Simulation summary

ordered In0.75Ga0.25Sb0.25As0.75 (R3m, #160), +0.5% biaxial strain in the (0001) plane | PBE | energy relative to the unstrained cell 0.453 meV/atom | mean in-plane stress, positive in tension 0.511 GPa